Simulation summary

Calculations on Ti3NO2 in P-3m1, #164 with r2SCAN meta-GGA yield a volumetric mass density of 5.434 g cm⁻³, a mean nearest-neighbour distance of 2.107 Å, a lattice constant a of 2.966 Å, a c lattice constant of 7.605 Å and a mean N-site bond distance (CN = 6) of 2.055 Å.
Calculations on Hf4InC3 in P6_3/mmc, #194 with DFT-LDA (remark: doubtful: it includes the strain energy of another functional's geometry) yield an enthalpy of formation of -0.92 eV per atom.
With HSE03, we obtain for LiCoSe2 in R-3m, #166 a computed E_g^dir of 2.031 eV.
With r2SCAN meta-GGA, we obtain for Re3FeCo4 in I4/mmm, #139 (remark: doubtful) a DOS near E_F (about ±0.4 eV) of 0.860 states/eV per atom and a max. atomic spin moment m_s of 2.607 μ_B.
Calculations on AgZnNbO4 in I-4, #82 (biaxially strained by +1.5% in the (001) plane, cell otherwise fixed) with SG4 yield a computed band-gap energy of 2.00 eV.
Calculations on TiCu2Al in P4/mmm, #123 with HISS yield a lowest Γ-point phonon frequency excluding acoustic modes (imaginary reported as negative) of 143.0 cm-1.
With SevenNet-0 (machine-learned potential), we obtain for RhNiAgIn3 in Amm2, #38 ((001) biaxial strain, ε = -1%) a mean atomic volume of 17.4 Å³ per atom.
With PBEsol+D3(BJ), we obtain for AuCl3 in P21/c (at 2 GPa) a computed band-gap energy of 1.09 eV.
Calculations on USn in Pm-3m, #221 with r2SCAN meta-GGA yield a magnetic moment of 1.83 Bohr magnetons per atom.
With DFT (PBEsol), we obtain for K4AuI2Cl in Imma, #74 an enthalpy of formation of -1.30 eV per atom.
Calculations on Rb2AgRhF6 in Fm-3m, #225 with r2SCAN meta-GGA yield a m_e* of 1.02 m_e.
Calculations on NbS in P-6m2 (+1.5% uniaxial strain along [1-100]) with r2SCAN+D3(BJ) yield a DOS near E_F (about ±0.2 eV) of 0.590 states/eV per atom, an average Fermi velocity of 5.814 10⁵ m/s, an energy difference ΔE with respect to the unstrained lattice of 2.731 meV atom⁻¹ and a uniaxial normal stress (compression negative) of 3.638 GPa.
With DFT (PBEsol), we obtain for Sc2AsTe in P6_3/mmc, #194 a lattice constant a of 3.922 Å, a c lattice constant of 13.21 Å, a volumetric mass density of 5.522 g cm⁻³ and a mean nearest-neighbour distance of 2.741 Å.
With DFT-LDA, we obtain for K4AuH3 in Fmmm, #69 (remark: doubtful: it includes the strain energy of another functional's geometry) an enthalpy of formation of -0.24 eV per atom.
With r2SCAN meta-GGA, we obtain for Ca2BiScS5 in Cmc2_1, #36 (pressure: 6 GPa) a mean atomic volume of 21.4 Å³ per atom.
Calculations on Pb2SnMgTe4 in R-3m, #166 with HSE06 hybrid DFT yield a computed band-gap energy of 0.73 eV.